Computed values

[HSE06] Hf3Zr2C2N3 (space group I4mm), (110) surface, 9.1 Å film (remark: doubtful: it includes the strain energy of another functional's geometry): surface energy per unit area = 1.59 J m⁻²
[HLE17] monoclinic Sn2SiTeSe2S (space group Cm, No. 8): average electron effective mass = 0.67 m_0
[HSE06] Au8Ag, (110) film, about 12 Å thick ({100} on the underlying cubic axes), with Cu for the outermost Au: workfunction = 4.03 eV
[HSE06+D3] rhombohedral Y2CBr2 (space group R-3m, No. 166), two-dimensional crystal, 1-layer: calculated lowest direct band-gap energy E_dir = 1.724 eV, hole conductivity effective mass (directional harmonic mean) = 0.727 m_0
[HSE06] monoclinic K2SCl6 (space group C2/m, No. 12): E_f = -0.96 eV atom⁻¹
[BLYP] rhombohedral Mg5Al9 (space group R-3m, No. 166), neutral Al vacancy (site 3 of 3), 56-site supercell, μ_Mg at the Mg-rich limit (remark: doubtful: it includes the strain energy of another functional's geometry): formation energy = -0.11 eV
[HSE06] monoclinic CuGaSn3O8 (space group Cm, No. 8), neutral Sn vacancy (site 1 of 2), simulation box of 26 atoms: density of electronic states g(E) within roughly 0.4 eV on either side of the Fermi level = 0.006 states/eV per atom
[MEAM (force field)] tetragonal MnFe2Ni (space group P4mm, No. 99): lowest ω_opt(Γ) (< 0 if imaginary) = 116.3 cm⁻¹
[r²SCAN] Cu2CrS4, neutral Cu-on-S antisite in a sheet, 28-atom cell (remark: doubtful): workfunction = 5.18 eV
[PET-OMAD-S (machine-learned potential)] trigonal NbTi2SiC4 (space group P3m1, No. 156): E_f = -0.06 eV atom⁻¹
[rVV10] TaGaOCl4 (space group C2), sheet, 3 layers: ionisation energy = 7.25 eV
[LDA] tetragonal HfPd2Ag (space group P4/mmm, No. 123), (110) slab, 4.8 Å thick film (remark: doubtful: it includes the strain energy of another functional's geometry): surface energy per unit area = 1.73 J m⁻²
[PET-MAD-S 1.6 (machine-learned potential)] Rb2CdF2Cl2 (space group I4/mmm), (100) surface, 11.4 Å film: surface energy per unit area = 0.34 J m⁻²
[SevenNet-l3i5 (machine-learned potential)] C15 TaV2 (space group Fd-3m, No. 227), Ca incorporated on the Ta sublattice, 1 of 8 replaced: substitution energy E_sub = 3.12 eV
[r²SCAN] monoclinic IrGeSe (space group P21, No. 4) (remark: doubtful): hole conductivity effective mass (directional harmonic mean) = 0.600 m_0
[PBEsol] tetragonal SrYSe2F (space group P4/nmm, No. 129): stiffness matrix element C44 = 1.98 GPa, isotropic Poisson ratio (VRH) = 0.397